Simulation summary

crystal  symmetry  system  method  remark  result
β-Si₃N₄  P6₃/m  osmium substituting for silicon (OsSi), charge +1, spin 1/2, about Cs symmetry, nucleus: Si with 4 N at 1.73 to 1.75 Å, 3.26 Å from the atom with the most spin, mean of 2 alike  DFT-HSE06  -  spin-up minus spin-down electron count in the atom's Voronoi cell 0.008 electrons; spin-up minus spin-down s occupation in the atom's PAW sphere 0.003 electrons; p-orbital spin population in the atom's PAW sphere 0.005 electrons; d-projected spin magnetization within the atom's PAW sphere 0.001 electrons
cleavage of Hf–O in Hf(OH)₃–OTi(OH)₃ by HF and H₃O⁺ (aq.), doped or mixed HfO₂ cluster model  -  pathway with the new ligand coordinating to the metal first, 3 additional explicit waters, preformed etchant complex at 1 mol/L  r2SCAN-D4/SMD//B3LYP-D4  this method missed its lab check; the metal has fewer neighbors than in many solids, so may react far more easily than its film; the metal may hold too few waters; ωB97M-V's barriers on metals are below measured ones; forms with a further bridge, which can be much lower, were left out  log10 of the per-bond transition state theory rate in s⁻¹ at 25 °C with 1 M preformed etchant complex 1.9
silanol-terminated SiO₂ (α-cristobalite, (101) face) with 4.9 single ≡Si–OH sites per nm²  -  Cl atom (in Cl2Si; bonded to Si; accepting an H bond from O; one of 2 alike) of the adsorbed product of the step O-H* + O-SiCl3* → (O)2SiCl2* + HCl (earlier: SiCl4 binds at O-H and loses Cl as HCl), adsorbate coverage of 0.61 per nm²  HSE06 ΔSCF on r2SCAN+rVV10 geometries  its lab check passed, but had no case like this; the product may have lower forms  EB(Cl 2p3/2) (adsorbate-free surface E_vac = 0, calibrated to one experimental line) 206.47 eV
wurtzite GaN  P63mc  Mn on Ga's site next to a vacancy of Ga, in its lowest form at each charge  DFT-HSE06  the spin is unsure; not checked against measurements  (+1/0) charge transition level above the VBM at -1.5% hydrostatic volume change 1.021 eV; (+1/0) charge transition level above the VBM at +1.5% hydrostatic volume change 0.959 eV; Fermi level above EV at which the stable charge state changes between +1 and 0, with -2% biaxial strain in the (001) plane 1.056 eV; Fermi level above EV at which the stable charge state changes between +1 and 0, with +2% biaxial strain in the (001) plane 0.782 eV; CTL (+1/0) from the valence band edge at -1% strain, [100] uniaxial loading, most favourable orientation 0.982 eV; CTL (+1/0) from the valence band edge at +1% strain, [100] uniaxial loading, most favourable orientation 0.950 eV
the gas-phase protolysis RhF6 + CH3C(O)OH → Rh(CH3C(O)O)F5 + HF  -  -  transition-state theory with Eckart tunneling on r2SCAN-D4//ωB97X-D3(BJ)  the same calculation in ωB97M-V missed its lab check on rates; overstated, as the saddle lies below the reactants  common logarithm of the high-pressure limiting rate coefficient in cm³ molecule⁻¹ s⁻¹ at 100 °C -21.1; common logarithm of the high-pressure limiting rate coefficient in cm³ molecule⁻¹ s⁻¹ at 200 °C -19.3; common logarithm of the high-pressure limiting rate coefficient in cm³ molecule⁻¹ s⁻¹ at 300 °C -18.0; common logarithm of the high-pressure limiting rate coefficient in cm³ molecule⁻¹ s⁻¹ at 400 °C -17.2
diamond cubic Si  -  carbon–fluorine defect pair (Cᵢ–Fᵢ), net spin moment: 1 μB for charge 0, 0 μB for charge -1  DFT-HSE06  such values missed their lab check  E_rel (q = 0, from the q = -1 geometry) 0.10 eV; Huang–Rhys factor on the q = 0 potential energy surface, starting from the q = -1 structure 3.0; effective phonon energy at charge 0, 0/-1 configuration coordinate 35 meV; E_rel (q = -1, from the q = 0 geometry) 0.11 eV; Huang–Rhys factor on the q = -1 potential energy surface, starting from the q = 0 structure 2.9; effective phonon energy at charge -1, 0/-1 configuration coordinate 37 meV
amorphous In-Ga oxide (In:Ga = 2:1)  -  O atom (neighbours Ga at 1.88 Å (which has 5 O), In at 2.03 Å (4 O), In at 2.28 Å (6 O), In at 2.31 Å (6 O); 3.87 Å from the defect) at an O vacancy (charge +2; the missing O was bonded to 2 In and 1 Ga; nearest metals Ga at 2.0 Å, In at 2.0 Å, In at 2.5 Å, In at 3.4 Å and In at 3.4 Å)  DFT-r2SCAN  such values missed their lab check; a learned potential made the glass  C_Q (e²qQ/h) of ¹⁷O -3.09 MHz; quadrupole asymmetry parameter η 0.44
3C-SiC  -  zirconium diffusing interstitially, path: the lowest for long-range travel, charge +2  DFT-r2SCAN  a change of spin could lower the barrier; a rival form or path lies close; a doubtful electronic state; not checked against measurements  migration volume (positive if pressure raises the barrier) 2.9 Å^3; lowest slope of migration energy vs. tensile biaxial strain in the (001) plane among hop orientations -67 meV/%; highest slope of migration energy vs. tensile biaxial strain in the (001) plane among hop orientations -41 meV/%; minimum strain derivative of the migration barrier over orientations, uniaxial stress along [110] (tensile strain positive) -85 meV/%; maximum strain derivative of the migration barrier over orientations, uniaxial stress along [110] (tensile strain positive) 42 meV/%
Ag at the [1-10] Σ11 (113) symmetric tilt grain boundary in bcc Mo  -  areal solute density 1/0.99 nm⁻²  RPBE  only its sign in r2SCAN was checked against measurements  effect of solute on work of separation, per solute atom, Rice-Wang (positive = cohesion-enhancing, negative = embrittling), ground-state solute site on either fracture surface -1.07 eV
monoclinic ZrO₂  P2₁/c  fluorine–gallium defect pair (FO–GaZr), charge +1, spin 1/2, on the O site with 3 Zr at a mean 2.09 Å, about C1 symmetry, nucleus: O with 3 Zr at 2.04 to 2.19 Å, 2.8 Å from the atom with the most spin  DFT-HSE06  a lower, rearranged state exists  ¹⁷O Fermi contact term -6.54 MHz; electron–nuclear dipolar coupling constant T for ¹⁷O (A∥ = A_iso + 2T) -5.68 MHz; spin-up minus spin-down electron count in the atom's Voronoi cell 0.031 electrons; spin-up minus spin-down s occupation in the atom's PAW sphere 0.001 electrons; p-orbital spin population in the atom's PAW sphere 0.029 electrons
Ga-Zn-O in the amorphous phase (Ga:Zn at. ratio 5:1)  -  O atom (bonded to 2 Ga and 1 Zn; 3.47 Å from the defect) at an O vacancy (charge 0; the missing O was bonded to 3 Ga; nearest metals Ga at 1.6 Å, Ga at 1.7 Å, Ga at 2.3 Å, Ga at 3.2 Å and Ga at 3.3 Å)  DFT-r2SCAN  such values missed their lab check; a learned potential made the glass; includes a lasting rearrangement of the glass; the sign means little, as η is near 1  C_Q (e²qQ/h) of ¹⁷O -4.26 MHz; quadrupole asymmetry parameter η 0.95
substitutional H on an O site in amorphous indium germanium oxide (In/Ge = 5/1)  -  avg. over sites  HSE06 (relaxed in HSE06)  a learned potential made the glass; not checked against measurements; the RPA puts such levels lower in energy; some of its traps are shallow in r2SCAN, and may ionise in a larger cell  (1+/1-) defect level below the bottom of the conduction band -0.84 eV; energy separation EC − ET for the +1/-1 transition, each charge state having made any downhill hop -1.08 eV
zircon (ZrSiO₄)  -  vacancy–hydrogen defect pair (V_O–Hᵢ), charge -2, C1 symmetry, local vibrational mode: the only one, mainly a stretch of Zr-H  DFT-r2SCAN  -  harmonic frequency shift on replacing the defect's hydrogen with deuterium -476.2 cm^-1; H/D wavenumber ratio in the harmonic approximation on deuteration of the defect 1.402
(0001)-oriented α-Al₂O₃ with a hydroxylated surface (15.3 bridging OH sites/nm²)  -  band of the antisymmetric deformation of CH3 bonded to C (mixed with the scissor of CH2 bonded to C and Ru; C-C stretch of C bonded to three C and Ru; 6 modes per cell) at the reacting site after the step Ru(dmbd)(CO)3 → Ru(dmbd)(CO)2* + CO (dmbd = 2,3-dimethylbutadiene), computational cell 1.4 nm² in area  rev-vdW-DF2  such values missed their lab check in r2SCAN+rVV10; the product may have lower forms  intensity-weighted mean harmonic frequency 1453 cm^-1
single Ge atom adsorbed on Al(100)  -  -  transition-state theory on PBEsol with r2SCAN+rVV10's prefactor  the same calculation in r2SCAN+rVV10 missed its lab check on barriers  adatom hop rate per path along the easy diffusion direction at 25 °C 0.13 s⁻¹; adatom hop rate per path along the easy diffusion direction at 100 °C 63 s⁻¹; adatom hop rate per path along the easy diffusion direction at 250 °C 72000 s⁻¹; adatom hop rate per path along the easy diffusion direction at 400 °C 3.6e+06 s⁻¹
monoclinic InGaZnO₄  P2/m  rhodium substituting for gallium (RhGa), Ga and Zn ordered in rows, charge -1, spin 1/2, about Cs symmetry, nucleus: Rh with 5 O at 2.07 to 2.25 Å, part of the defect and with the most spin  r2SCAN on HSE06 geometries  -  spin-up minus spin-down electron count in the atom's Voronoi cell 0.790 electrons
aqueous cleavage of the Hf-O bond of Hf(OH)₃-OAl(OH)₂(H₂O) (a cluster model of doped or mixed HfO₂) by HCl  -  3 additional explicit water molecules, 1 M preassociated etchant, direct pathway without adduct formation  LC-ωPBE-D3(BJ)/SMD//B3LYP-D4  this method missed its lab check; includes the metal's uptake of water; the metal may hold too few waters; forms with a further bridge, which can be much lower, were left out  ΔG(separated reactants → reactant complex) at 25 °C -99.7 kJ mol⁻¹; free energy of activation (ΔG‡) measured from the separate reactants for replacing the Hf-O bond with Hf-Cl at 25 °C -49.4 kJ mol⁻¹; G(product complex) − G(separated reactants) at 25 °C -97.8 kJ mol⁻¹
oxidative attack of H₂O₂ together with NH₃ on the Si–Si bond of the silicon model cluster SiH(OH)₂-SiH₃ in water  -  3 extra explicit H2O, preassociated etchant at 1 mol/L, multistep oxidation  DLPNO-CCSD(T)/CBS//B3LYP-D4 plus ωB97M-V/SMD solvation  this method missed its lab check  ΔG(separated reactants → reactant complex) at 25 °C 23.8 kJ mol⁻¹; G_rel of the 1st TS (forming Si–O bond, 25 °C, zero at separated reactants) 49.3 kJ mol⁻¹; Gibbs free energy of the intermediate (adduct) relative to the separated reactants at 25 °C 33.7 kJ mol⁻¹; relative free energy ΔG of transition state 2 (2 H transfers accompanying Si–O formation and rupture of Si–Si and O–O) at 25 °C with the separated reactants taken as zero 42.8 kJ mol⁻¹; G(product complex) − G(separated reactants) at 25 °C -539.5 kJ mol⁻¹
clean mixed-dimer InP(001)-(2×4) surface  -  neutral Se atom on P's site, slab model with a 2.77 nm² lateral cell  HSE06-D3(BJ)//r2SCAN+rVV10  r2SCAN+rVV10 missed its lab check; the reference's carrier lies at the surface, so it depends on that one's depth  energy of segregation from the seventh to the first (top) atomic layer, negative when favourable -0.90 eV; segregation energy from the seventh atomic layer to the third atomic layer (negative if favourable) -0.55 eV; segregation energy from layer 7 to layer 5, negative if favored -0.13 eV
W replacing Si at the (101) twin boundary in NiSi with the MnP structure  -  areal solute density 1/1.01 nm⁻²  DFT-PBEsol  not checked against measurements; the fracture surfaces are metastable; may depend strongly on the coverage  effect of solute on work of separation, per solute atom, Rice-Wang (positive = cohesion-enhancing, negative = embrittling), ground-state solute site on either fracture surface 0.09 eV
monoclinic HfO₂  P2₁/c  nitrogen–vacancy defect pair (NO–VO), O sites: CN = 4 to Hf, d_avg = 2.20 Å, and CN = 3 to Hf, d_avg = 2.08 Å, M = 0 μB (q = +1), 1 μB (q = 0)  DD-r2SCAN  the host also self-traps holes; such values missed their lab check  vertical luminescence energy for valence-band hole capture, initial defect charge 0 3.24 eV; vertical photoionization energy for hole emission from charge state +1 5.67 eV
(Sc,Mo)-codoped HfO₂ in the non-polar Pbcn phase, with Sc on 12.5% and Mo on 6.25% of cation sites  -  fully relaxed Hf₂₆Sc₄Mo₂O₆₄ supercell, one special quasi-random structure  r2SCAN+rVV10  -  effective coordination number of Sc 5.7; average first-shell bond length of Sc 2.097 angstrom; effective coordination number of Hf 5.7; average first-shell bond length of Hf 2.075 angstrom; effective coordination number of Mo 5.0; average first-shell bond length of Mo 1.877 angstrom
TS3 for H2O-mediated Si-O bond rupture in Si(OSiH₃)(OH)₂-OH, a cluster representing SiO₂, in aqueous solution  -  3 further explicit waters, in pure water, associative path; at this point: 2 H transfers  ωB97M-V/SMD//B3LYP-D4  -  WBI of the Si–O bond to the leaving group 0.52; IAO net charge q(Si) of the central atom 1.86 e; IAO charge on the leaving O -0.87 e
hydroxylated β-Ga2O3(010), with 5.8 terminal OH and 5.8 bridging OH per nm²  -  reaction O-H* + Ga(NMe2)3 → O-Ga(NMe2)2* + HNMe2 (first ligand exchange), 1.37 nm² cell  r2SCAN+rVV10  the saddle covers only a later part of the step  zero-point correction to the activation barrier, from the start of the path 0.00 eV; ZPE contribution to the saddle-point energy relative to the separated reactants 0.10 eV